- amorphous In-Ga-Zn-O (In:Ga:Zn = 1:3:2), O atom (bonded to 2 In and 2 Ga at 1.91 to 2.55 Å), sample 3, generated by quenching, no defect introduced: r2SCAN with semicore states (remark: such values missed their lab check; a learned potential made the glass) C_Q(¹⁷O) 3.89 MHz
- asymmetric 52.2° grain boundary (3 -4 0)/(2 -11 10) (Σ75) in fcc Au: RPBE (remark: not checked against measurements; sensitive to the k-points; may depend on the cell's size) γ$_{GB}$ 0.32 J/m2
- amorphous In-Ga-Zn-O (In:Ga:Zn = 1:1:2), Ga atom (bonded to 4 O; 3.82 Å from the defect) at interstitial H (charge +1; as a hydroxyl; nearest metals Zn at 2.6 Å, In at 2.6 Å, In at 2.8 Å, Zn at 2.8 Å and Ga at 3.0 Å): DFT-r2SCAN (remark: not checked against measurements; a learned potential made the glass; without the cell's charged background, about 0.2 eV higher per unit of positive charge; with the core hole its sign may differ) initial-state Ga 1s core-level binding energy shift relative to the Ga average in the defect-free film -0.14 eV, ΔE$_B$(Ga 1s, initial state) with respect to the same site in the defect-free cell -0.18 eV
- otherwise clean Si(001)-(2×1) with one Sb substituent in the nearest equivalent top site unbonded to the site, reaction H* + H* → H2(g) (recombinative desorption) at the two atoms of one dimer (Si-H and Si-H), lateral cell area of 2.36 nm²: rev-vdW-DF2//r2SCAN+rVV10 (remark: not checked against measurements) reaction energy to the separated products 1.86 eV, reaction energy to the adsorbed products, before desorption 1.81 eV, product desorption energy 0.05 eV
- gaseous BCl2(OSiMe3): PBE0-D3(BJ) molecular dipole 2.93 D, E$_{HOMO}$ -8.58 eV, theoretical HOMO/LUMO gap, ΔE$_H$-L 8.21 eV, E$_{ZPE}$ 322.2 kJ mol⁻¹, standard molar entropy at 298 K 450 J/(mol K), harmonic frequency of the mode with the highest IR intensity 1429 cm-1
- monoclinic hafnium oxide, oxygen vacancies, threefold O site, neutral, 1e20 defects/cm³, axes a < b < c: PBEsol (partly with r2SCAN force constants) + T-matrix and Boltzmann transport (remark: the same calculation in r2SCAN missed its lab check; the host's anharmonic force constants fit less well than usual; a lower structure may have been missed; this charge state may not be the stable one) a-axis phonon thermal conductivity at 300 K 11.6 W/(m K), phonon thermal conductivity in the b direction at 300 K 12.9 W/(m K), phonon thermal conductivity normal to the (001) plane at 300 K 10.0 W/(m K)
- Si(100)-(2×1), with one H on each dimer atom, etch step (*O)(*Si)(*SiH)SiF + HF(g) → (*O)(*Si)SiF2 + *SiH2 (HF breaking the Si-Si dimer bond; O inserted in one of its back bonds), 1.18 nm² cell: RPBE//r2SCAN+rVV10 (remark: not checked against measurements) adsorption energy before reaction (negative if bound) -0.06 eV, ΔE$_{rxn}$ (separated reactants → product) -1.31 eV
- Mg-Zr co-doped wurtzite AlN with 8.33% Mg and 8.33% Zr on the cation sites, stress-free, Al$_{40}$Mg$_4$Zr$_4$N$_{48}$ SQS supercell, one configuration: DFT-r2SCAN (remark: not checked against measurements) a-axis length 3.178 angstrom, c-axis length 5.013 angstrom
- NiSi(010) surface step CH$_2$NH(ad) → CHNH(ad) + H(ad) (Ni/Si-terminated, cell edges b < a < c): RPBE//rev-vdW-DF2 (remark: not checked against measurements) ΔE of reaction with adsorbates at infinite separation 0.37 eV
- ZrO$_2$:Ge (25 cat%) in the monoclinic P21/c phase, stress-free, Zr$_{24}$Ge$_8$O$_{64}$ SQS supercell, one configuration: DFT-HSE06 (remark: not checked against measurements; the monoclinic phase is strongly distorted) theoretical band-gap energy (counting any defect levels) 5.10 eV
- gaseous Rh(hfac)(CO)2, name: dicarbonyl(hexafluoroacetylacetonato)rhodium: ωB97M-V without VV10//ωB97X-D3(BJ) μ$_{tot}$ 1.04 D
- pristine TiN(100), TiCl4 adsorbed on a full inhibitor layer of bis(dimethylamino)dimethylsilane (bound by SiMe2(NMe2)2 → SiC4H12N* + C2H6N*; 1.1 per nm²), less one molecule per cell,, slab cell with a surface area of 1.78 nm²: r2SCAN+rVV10 (remark: its electronic state is in doubt) nearest-neighbor distance from the molecule's Cl to surface Ti 2.51 angstrom, nearest-neighbor distance from the molecule's Ti to surface N 1.95 angstrom, height of the precursor's Ti relative to the undisturbed layer's topmost non-H atom -0.9 angstrom, net QTAIM (Bader) charge of the adsorbed species -1.04 e
- reaction between adsorbed CH and one oxygen adatom giving adsorbed OH and a carbon adatom on the (111) face of iridium: harmonic transition-state theory on rev-vdW-DF2 (remark: this method missed its lab check on barriers) lg(k$_f$/s⁻¹) at 200 °C, site-normalised, unit coverages -6.2, lg(k$_f$/s⁻¹) at 300 °C, site-normalised, unit coverages -2.8, lg(k$_f$/s⁻¹) at 400 °C, site-normalised, unit coverages -0.4, common logarithm of the rate constant of the back reaction in s⁻¹ per site, at 300 °C and unit coverages 3.5
- methylated amorphous SiO$_2$ with 2.8 Si-CH$_3$/nm² and 1.4 OH/nm² (model of SiOCH), bis(acetylacetonato)dicarbonylruthenium adsorbed on a full inhibitor layer of bis(dimethylamino)dimethylsilane (bound by SiMe2(NMe2)2 + H* → SiC4H12N* + C2H7N; 0.7 per nm²), slab cell with a surface area of 1.45 nm²: transition-state theory on ωB97M-V//r2SCAN+rVV10 (remark: not checked against measurements; one patch of a glass that a learned potential made; the slab may have a lower form; with estimated vibrations) Arrhenius desorption activation energy of the intact molecule at 250 °C 0.78 eV, log10(k$_{des}$/s⁻¹) for molecular desorption at 150 °C 9.4, log10(k$_{des}$/s⁻¹) for molecular desorption at 250 °C 11.2, log10(k$_{des}$/s⁻¹) for molecular desorption at 350 °C 12.4
- monoclinic InGaZnO$_4$ (IGZO) (space group P2/m), Al$_{Zn}$–O$_{i}$ center, Ga and Zn ordered in rows, charge 0, spin 1/2, about C1 symmetry, nucleus: O with 2 Ga at 1.83 to 1.88 Å and 2 Zn at 2.05 to 2.25 Å, 2.49 Å from the atom with the most spin: PBEsol on HSE06 geometries (remark: this charge is never the stable one) ¹⁷O A$_{iso}$ -20.8 MHz, anisotropic ¹⁷O hyperfine coupling constant b (A∥ = a + 2b) -5.46 MHz, ¹⁷O quadrupolar coupling constant C$_Q$ 3.99 MHz, Voronoi spin population of the atom 0.033 electrons
- tetragonal rutile tin dioxide, point defect Ta$_{Sn}$, charge state +1, free-carrier scattering neglected, defect concentration 1 × 10²⁰ cm⁻³: r2SCAN + T-matrix and Boltzmann transport (remark: this method missed its lab check on dopants that give free carriers; the defect's scattering is probably a little low) mode-averaged phonon-defect scattering rate at 1.5 THz with only the interatomic force constants (IFCs) perturbed 0.27 ns⁻¹, mode-averaged phonon-defect scattering rate at 2 THz with only the interatomic force constants (IFCs) perturbed 1.2 ns⁻¹, mode-averaged phonon-defect scattering rate at 3 THz with only the interatomic force constants (IFCs) perturbed 45 ns⁻¹, mode-averaged phonon-defect scattering rate at 4 THz with only the interatomic force constants (IFCs) perturbed 28 ns⁻¹, mode-averaged phonon-defect scattering rate at 6 THz with only the interatomic force constants (IFCs) perturbed 19 ns⁻¹, mode-averaged phonon-defect scattering rate at 8 THz with only the interatomic force constants (IFCs) perturbed 67 ns⁻¹
- gaseous HfCl4(OMe2), name: tetrachloro(dimethyl ether)hafnium: ωB97X-D3(BJ) widest Cl–Hf–O angle 177 deg
- transition state in the aqueous oxidation of the Si-Si bond of SiH(SiH3)2-SiH3 (a cluster model of silicon) by Cl2, 3 further explicit waters, etchant at 1 mol/L, one-step oxidation; at this point: Si-Cl forms, Si-O forms, Si-Si breaks, Cl-Cl breaks and H transfer: ωB97M-V/SMD//B3LYP-D4 Si-Si Wiberg bond order (bond to the leaving group) 0.82, charge of the central Si in Knizia's intrinsic atomic orbital scheme -0.08 e, net atomic charge of the leaving Si from IAO population analysis 0.51 e, Wiberg bond order (WBO) of the forming silicon–chlorine bond 0.17
- wurtzite-type Al$_{0.75}$Y$_{0.25}$N(0001) capacitor with N-terminated NbN(111) electrodes at zero bias, 8 cation layers thick, ordered alloy with zigzag minority-cation chains, rocksalt NbN strained to match the film, abrupt interfaces, single domain, layers numbered from the interface the polarization points away from: r2SCAN+rVV10 (remark: not checked against measurements; the electrode is strained by up to 7.4%; an electrode reconstructed) mean cation Bader charge q$_{Bader}$ in cation plane 7 2.28 e, mean cation Bader charge q$_{Bader}$ in cation plane 8 2.28 e
- aqueous cleavage of the Ti-N bond of Ti(OH)3-NH2 (a cluster model of the oxidised surface of a nitride of Ti) by HO2⁻ (keeping its O-O bond), 1 M etchant, 3 more waters treated explicitly, bond from the metal to the incoming group forms first: PBE0-D3(BJ)/SMD//B3LYP-D4 (remark: this method missed its lab check; the metal has fewer neighbors than in many solids, so may react far more easily than its film; the metal may hold too few waters; ωB97M-V's barriers on metals are below measured ones) ΔG‡ at 25 °C (maximum rise in G from the reactants or any prior minimum) 41.6 kJ mol⁻¹, log10 of the pseudo-first-order Eyring rate constant per bond in s⁻¹ at 25 °C and 1 mol/L etchant 5.5
- amorphous In-Ga-Zn-O (In:Ga:Zn = 5:1:3), 11 non-hydroxyl O atoms (those within 4 Å of the defect) at interstitial H (charge +1; as a hydroxyl; nearest metals In at 2.3 Å, In at 2.5 Å, In at 2.6 Å, Ga at 2.6 Å and In at 3.2 Å): DFT-r2SCAN (remark: not checked against measurements; a learned potential made the glass; without the cell's charged background, about 0.2 eV higher per unit of positive charge) initial-state ⟨E$_B$(defect) − E$_B$(no defect)⟩ for the O 1s level of the same atoms 0.15 eV
- bcc-Mo(001)/hcp-Ru(10$\bar{1}$0) interface, sequence from the lowest layer up, 7:6 near-coincidence of surface cells, strains within 1.5%, 11° rotation between one crystal's close-packed rows and the next's: PBEsol + Landauer transport (remark: the same calculation in r2SCAN missed its lab check; an idealized interface; a lower structure may exist) resistance-area product 1.11 fΩ m², mean reflection coefficient for electrons arriving from the bottom Mo layer 57.4 %, mean reflection coefficient for electrons arriving from the top Ru layer 62.0 %, area-normalized Landauer conductance 0.5365 ×10¹⁵ S/m²
- gas-phase ion-pair formation e⁻ + ZnH(NEtMe) → Zn(NEtMe)⁺ + H⁻ + e⁻: ωB97M-V//ωB97X-D3(BJ) (remark: not checked against measurements) minimum energy thermochemically required for the reaction at 0 K 9.95 eV
- amorphous In-Ga-Zn oxide (In:Ga:Zn = 4:1:1), In atom (bonded to 6 O; 3.62 Å from the defect) at an O vacancy holding two H (charge 0; as two H on metals; the missing O was bonded to 2 In, 1 Ga and 1 Zn; nearest metals Ga at 2.0 Å, In at 2.4 Å, Zn at 2.4 Å, In at 2.5 Å and In at 3.2 Å): DFT-r2SCAN (remark: not checked against measurements; a learned potential made the glass; with the core hole its sign may differ) initial-state In 1s core-level binding energy shift relative to the In average in the defect-free film -0.17 eV, ΔE$_B$(In 1s, initial state) with respect to the same site in the defect-free cell -0.05 eV
- (Y, Cl) co-doped rutile TiO$_2$ with 1 Y replacing Ti and 1 Cl replacing O in 8 formula units, lowest-energy config. found, stress = 0, SG Cm: r2SCAN+rVV10 (remark: not checked against measurements; its symmetry isn't settled) average length of the bonds to titanium 1.922 angstrom, shortest Ti bond length 1.760 angstrom, effective coordination number of Ti 5.1, maximum Ti displacement from the ideal position 0.44 angstrom, average length of the bonds to yttrium 2.249 angstrom, shortest Y bond length 2.228 angstrom
- the gas-phase dissociation SiH2(NEt2)⁻ → SiH2 + NEt2⁻: ωB97M-V//ωB97X-D3(BJ) (remark: not checked against measurements) dissociation energy at 0 K 3.32 eV
- GaN (gallium nitride), point defect Rh$_{i}$, N↑ − N↓ equivalent to 0 μB at q = +3 and 1 μB at q = +2: DD-r2SCAN + one-dimensional multiphonon theory with HSE06 coupling (remark: from an extrapolated curve; other routes probably dominate; depends on where the coupling is taken; such values missed their lab check badly, and real capture can be far faster) electron capture cross section by direct multiphonon emission at 300 K for the defect in charge state +3 1.6e-23 cm²
- amorphous indium gallium oxide with an atomic In:Ga ratio of 2:1, O atom (bonded to 1 In and 2 Ga; 2.44 Å from the defect) at an O vacancy holding one H (charge +1; as H on metal; the missing O was bonded to 3 In and 1 Ga; nearest metals In at 2.1 Å, Ga at 2.1 Å, In at 2.4 Å, In at 2.6 Å and In at 3.3 Å): DFT-r2SCAN (remark: not checked against measurements; a learned potential made the glass; without the cell's charged background, about 0.2 eV higher per unit of positive charge; with the core hole its sign may differ) initial-state O 1s core-level binding energy shift relative to the O average in the defect-free film -0.13 eV, ΔE$_B$(O 1s, initial state) with respect to the same site in the defect-free cell -0.28 eV
- one Cu atom adsorbed on 4% biaxially tensile-strained free-standing pristine monolayer 1H-MoS$_2$: rev-vdW-DF2 on r2SCAN+rVV10 geometries (remark: the same calculation in r2SCAN+rVV10 missed its lab check) binding energy at the most stable site, relative to the free atom (positive = bound) 1.71 eV, E$_{TS}$ − E$_{free}$ atom for penetration through the sheet 0.96 eV
- cubic CoSi$_2$ (cobalt disilicide) (space group Fm$\bar{3}$m), (331) surface plane, outer planes as cut: Co/Si/Si/Co at depths of 0.0/0.3/0.9/1.2 Å: r2SCAN+rVV10//rev-vdW-DF2 (remark: not checked against measurements) workfunction 4.64 eV; vs experiment: CoSi2 (Fm-3m): work function 4.4 eV (approximate mid-value of reported values)
- wurtzite CoO(0001) with 5.7 bridging OH per nm² (a model of cobalt's native oxide), reaction pyridine → C5H4N* + H* (by C-H scission), 1.40 nm² cell, gas at 10 Pa: transition-state theory on HSE06-D3(BJ)//r2SCAN+rVV10 (remark: r2SCAN+rVV10 missed its lab check on sticking probabilities; a lower path may exist; other bonds change too) log10 of the reverse rate constant in s⁻¹ at 250 °C 7.1
- reaction CH$_2$CH* → CH$_2$* + CH* on Ru/Si-terminated CsCl-type RuSi(110): r2SCAN+rVV10//rev-vdW-DF2 (remark: not checked against measurements) ΔE of reaction with adsorbates at infinite separation 0.94 eV